Calculated properties

V3Mn3Sn2 [Pm], at 7.5 GPa | DFT-PBEsol | DOS near E_F (about ±0.2 eV): 0.830 states/eV per atom | spin polarization P close to the Fermi level: 4.46 % | largest single-site spin moment (m_max): 1.347 μB